{"compound": "wurtzite aluminum nitride", "system": "Y–N complex (Y_Al–N_i), charge +3, atom: Al with 6 N at 1.82 to 2.33 Å and 1 Al at 2.63 Å, 2.3 Å from the defect", "method": "r2SCAN ΔSCF", "remark": "such values missed their lab check, which had only other elements; an unsure alignment", "core-level Al 2p binding-energy shift (relative to the perfect crystal) [eV]": 1.98, "initial-state part of the Al 2p shift (relative to the perfect crystal) [eV]": 2.06}
{"compound": "a-InGaZnO4 (cooling rate 3 K/ps)", "system": "Zn atom (with a share of the trapped electrons; neighbours O at 2.00, 2.05 and 2.08 Å; nearest metal Ga at 2.42 Å; 2.46 Å from the defect) at interstitial H (charge -1; as a hydroxyl; nearest metals Zn at 2.5 Å, In at 2.6 Å, In at 2.7 Å, In at 2.7 Å and In at 2.7 Å)", "method": "r²SCAN", "remark": "not checked against measurements; a learned potential made the glass; metals trap two of the electrons, and in HSE06 such forms are almost never as stable as charge +1; includes a lasting rearrangement of the glass; without the cell's charged background, about 0.2 eV higher per unit of positive charge; with the core hole its sign may differ", "initial-state Zn 1s binding-energy shift (relative to its element's mean in the defect-free film) [eV]": 0.51, "initial-state Zn 1s binding-energy shift (relative to the same atom without the defect) [eV]": 0.63}
{"compound": "HfO2", "space_group": "Pca21", "system": "Ti on Hf's site next to interstitial H, charge -3, spin 1, about C1 symmetry, nucleus: Hf with 7 O at 2.04 to 2.28 Å, 3.51 Å from the atom with the most spin", "method": "PBEsol on HSE06 geometries", "remark": "hardly checked against measurements for such a metal; the electron may be partly the host's own; the isotropic part lacks core polarization", "isotropic ¹⁷⁷Hf hyperfine coupling a [MHz]": 2.12, "axial ¹⁷⁷Hf hyperfine coupling b (A∥ = a + 2b) [MHz]": 0.15}
{"compound": "second intermediate in the aqueous cleavage of the Si-O bond of Si(OSiH3)(OH)2-OH (a cluster model of SiO2) by HF with H3PO4", "system": "3 further explicit waters, etchant at 1 mol/L, its parts already together, associative path; at this point: adduct", "method": "B3LYP-D4/C-PCM", "Si-O distance (bond to the leaving group) [Å]": 1.893, "Si-F distance (new bond) [Å]": 1.717, "angle between the new bond and the bond to the leaving group [degrees]": 178}
{"compound": "As dangling bond (backed by two Ga) with S in place of the As near the interface of Al2O3 on As-terminated GaAs(001)", "system": "0.7 Å into the GaAs from interface 1, the upper As-terminated (001) face of GaAs against Al2O3", "method": "HISS", "remark": "one site in one model; a metastable level in HSE06; the carrier is trapped on other atoms nearby; the same calculation in HSE06 missed its lab check", "transition level above valence band of GaAs (+1/0) [eV]": 0.05}
{"compound": "antiferrodistortive STO", "system": "Os dopant on a Ti site (Os_Ti), charge -1, spin 1/2, about C4h symmetry, nucleus: Os with 6 O at 1.99 to 2.02 Å, part of the defect and with the most spin", "method": "HSE06", "remark": "some of the distortion may be the host's own", "net spin on the atom (in its Voronoi cell) [electrons]": 0.769, "net s spin on the atom (in its PAW sphere) [electrons]": 0.036, "net p spin on the atom (in its PAW sphere) [electrons]": 0.006, "net d spin on the atom (in its PAW sphere) [electrons]": 0.775, "net f spin on the atom (in its PAW sphere) [electrons]": -0.005}
{"compound": "hydroxylated α-Al2O3(0001) slab carrying 15.3 bridging OH groups per square nanometer of surface", "system": "C atom (in a molecule with no bond to the surface; bonded to O and Co; one of 6 alike) of intact adsorbed dicobalt hexacarbonyl tert-butylacetylene, coverage 0.73 per nm²", "method": "r2SCAN on r2SCAN+rVV10 geometries", "Bader charge of C (ground state) [e]": 0.99, "range of the initial-state C 1s shifts over the like atoms (highest less lowest) [eV]": 0.36}
{"compound": "the reaction Hf(N(CH3)2)4* + H* → Hf(N(CH3)2)3* + HN(CH3)2* on Si-terminated HfSi(210) (axes b < c < a)", "method": "harmonic transition-state theory on rev-vdW-DF2", "remark": "this method missed its lab check on barriers; the saddle is only one stage's, and another may be higher; DFT didn't follow the whole path", "log10 of the forward rate constant in s⁻¹ (200 °C, per site at unit coverages)": 2.1, "log10 of the forward rate constant in s⁻¹ (300 °C, per site at unit coverages)": 4.0, "log10 of the forward rate constant in s⁻¹ (400 °C, per site at unit coverages)": 5.4, "log10 of the backward rate constant in s⁻¹ (300 °C, per site at unit coverages)": -4.3}
{"compound": "MoBr4(ads) on CO-precovered Mo(110) with a CO areal density of 10.7 × 10^14 cm⁻²", "system": "1.12 nm² cell", "method": "RPBE//rev-vdW-DF2", "remark": "the same calculation in rev-vdW-DF2 missed its lab check on clean surfaces; it may split as it lands; a ligand has nearly left the adsorbed molecule; an adsorbed state may be short-lived; it binds differently on the clean surface", "change in adsorption energy from the clean surface (positive if weaker) [eV]": 4.81}
{"compound": "a-In–Ga–Zn–O with cation ratio In:Ga:Zn = 2:3:1", "system": "O atom (bonded to 2 In, 1 Ga and 1 Zn; 3.85 Å from the defect) at interstitial H (charge -1; as H on metal; nearest metals Zn at 1.7 Å, Ga at 2.0 Å, In at 2.2 Å, In at 2.3 Å and Zn at 2.9 Å)", "method": "r²SCAN", "remark": "not checked against measurements; a learned potential made the glass; usually not the lowest form at this charge; without the cell's charged background, about 0.2 eV higher per unit of positive charge; with the core hole its sign may differ", "initial-state O 1s binding-energy shift (relative to its element's mean in the defect-free film) [eV]": 0.22, "initial-state O 1s binding-energy shift (relative to the same atom without the defect) [eV]": 0.04}
{"compound": "a free-standing (100) film of 6 cation layers cut from body-centred tetragonal (P42/mnm) GaN", "system": "indexed on a 5.5 × 5.5 × 3.2 Å cell, 2×1 cell, with 4 H2O taken up on each face per 35 Å² cell", "method": "r2SCAN+rVV10", "remark": "not checked against measurements; sensitive to the arrangement of H; the k-mesh can miss a band edge", "electron affinity (from the bulk band edge, mean of both faces) [eV]": 2.15}
{"compound": "rhombohedral BTO", "space_group": "No. 160", "system": "Sr dopant on a Ti site (Sr_Ti)", "method": "r²SCAN", "Bader charge of the Sr atom (defect charge 0) [e]": 1.55}
{"compound": "TiO2/ZrO2 superlattice (rutile phase, (101) stacking)", "system": "2 and 2 cation planes in turn, stress-free, space group P21/c, the ideal rutile cell's axes", "method": "LDA", "remark": "the same calculation in PBEsol on the r2SCAN+rVV10 structure missed its lab check", "optical permittivity along a": 5.90, "optical permittivity along b": 6.09, "optical permittivity along c": 6.77}
{"compound": "zinc-blende gallium arsenide", "system": "As–Te complex (As_Ga–Te_As), in its lowest form at each charge", "method": "DD-r2SCAN", "lowest principal value of the elastic dipole (positive if it expands the crystal) (charge +1, Fermi level at the valence band top) [eV]": 6.2, "middle principal value of the elastic dipole (positive if it expands the crystal) (charge +1, Fermi level at the valence band top) [eV]": 6.2, "highest principal value of the elastic dipole (positive if it expands the crystal) (charge +1, Fermi level at the valence band top) [eV]": 11.0}
{"compound": "aqueous [Sc(NH2O)(H2O)5]²⁺", "system": "pentagonal bipyramidal, singlet, ligand bound by 1 O on N and 1 amine N; ligand, in any protonation state: hydroxylamine", "method": "B3LYP-D4/C-PCM with 12 explicit outer waters", "mean bond length from Sc to the ligand's O on N [Å]": 2.020, "mean bond length from Sc to the ligand's amine N [Å]": 2.206, "mean bond length from Sc to water [Å]": 2.200, "number of hydrogen bonds donated to the outer waters": 10, "number of hydrogen bonds accepted from the outer waters": 3}
{"compound": "aqueous cleavage of the Si-O bond of SiF-O at a corner of the prism Si6O9, on the edge between its two triangles, whose other corners bear H (a cluster model of SiO2) by acid hydrolysis with H3O⁺", "system": "3 further explicit waters, etchant at 1 mol/L, associative path", "method": "ωB97M-V/C-PCM//B3LYP-D4", "remark": "this method missed its lab check; probably too high, as the hydronium must stay beside the bond", "Gibbs energy of the reactant complex relative to the separated reactants (25 °C) [kJ/mol]": 41.0, "Gibbs energy of the first transition state relative to the separated reactants (Si-O forms, 25 °C) [kJ/mol]": 86.2, "Gibbs energy of the first intermediate relative to the separated reactants (adduct, 25 °C) [kJ/mol]": 87.0, "Gibbs energy of the second transition state relative to the separated reactants (Si-O forms, 25 °C) [kJ/mol]": 102.5, "Gibbs energy of the second intermediate relative to the separated reactants (adduct, 25 °C) [kJ/mol]": 99.1, "Gibbs energy of the third intermediate relative to the separated reactants (adduct, 25 °C) [kJ/mol]": 102.8}
{"compound": "a parallel bilayer of CdI2-type CaCl2 midway between AbC AbC and AbC BcA stacking", "system": "sites lettered from the bottom, anions in capitals", "method": "HSE06-D3(BJ) on r2SCAN+rVV10 geometries", "remark": "not checked against measurements; sensitive to the layer spacing, which this method didn't relax", "energy relative to AbC AbC stacking [meV per unit cell]": 14.43}
{"compound": "zinc-blende GaSb", "space_group": "F-43m", "system": "vacancy of Ga, in its lowest form at each charge", "method": "DD-r2SCAN", "remark": "not checked against measurements", "relaxation volume (charge -3, Fermi level at the valence band top) [Å³]": -19.6, "relaxation volume (charge -3, Fermi level at the conduction band bottom) [Å³]": -89.3, "slope of the formation energy with tensile biaxial strain in the (001) plane (charge -3, Fermi level at the valence band top) [meV/%]": 77, "slope of the formation energy with tensile strain under uniaxial stress along [110] (charge -3, Fermi level at the valence band top) [meV/%]": 38}
{"compound": "GaInSSe2 in a single α-In2Se3-type layer with bottom-up stacking Se, Ga, S, In, Se", "system": "relaxed from a polar start, fourfold metal below and sixfold above", "method": "r2SCAN+rVV10", "remark": "not checked against measurements", "Ga-S distance (Ga with 4 neighbors) [Å]": 2.20, "Ga-Se distance (Ga with 4 neighbors) [Å]": 2.49, "In-Se distance (In with 6 neighbors) [Å]": 2.63, "In-S distance (In with 6 neighbors) [Å]": 2.77}
{"compound": "single Au adatom on 3%-biaxially-tensile-strained monolayer WSe2", "method": "transition-state theory on rev-vdW-DF2 with r2SCAN+rVV10's prefactor", "remark": "the same calculation in r2SCAN+rVV10 missed its lab check on barriers; only a scale, as the barrier is under 3 kT", "rate per path of hopping in the easiest direction (25 °C) [s⁻¹]": 7.2e+10, "rate per path of hopping in the easiest direction (100 °C) [s⁻¹]": 1e+11, "rate per path of hopping in the easiest direction (250 °C) [s⁻¹]": 1.5e+11, "rate per path of hopping in the easiest direction (400 °C) [s⁻¹]": 1.9e+11}
{"compound": "an intermediate of the gas-phase ligand exchange Zr(N(CH3)2)4 + AlCl3 → Zr(N(CH3)2)3Cl + Al(N(CH3)2)Cl2", "system": "singlet, with both the old and the new bonds, off the path", "method": "ωB97M-V//ωB97X-D3(BJ)", "remark": "not checked against measurements", "enthalpy at 298 K relative to the separated reactants [kJ/mol]": -218.1}
{"compound": "O vacancy near the interface of HfO2/SiO2 on Si(001) (model 2)", "system": "0.6 Å into the amorphous SiO2 from interface 3, the second interface of SiO2 with HfO2, at a site bonded to 1 Hf + 1 Si", "method": "r²SCAN", "remark": "one site in one model; one charge is only metastable; the same calculation in HSE06 missed its lab check", "transition level above valence band of Si (+1/0) [eV]": -0.24}
{"compound": "1 ML H on diamond(111), i.e. one H atom per top-layer C atom", "system": "etch step (*C)3CH + HF(g) → (*C)3CF + H2(g) (HF replacing H), 0.88 nm² cell", "method": "r2SCAN+rVV10", "change in the cell's outward dipole (at the transition state, from the surface before the step) [e Å]": -0.91, "change in the cell's outward dipole (after the step, with any gaseous product gone, from the surface before the step) [e Å]": -0.15}
{"compound": "Cu(C2H5) adsorbed on Al/Cu-terminated η2-CuAl(001) (axes b < c < a)", "method": "optB88-vdW//rev-vdW-DF2", "remark": "the same calculation in rev-vdW-DF2 missed its lab check", "formation energy (against Cu(s), CH4(g) and H2(g)) [eV]": 1.08}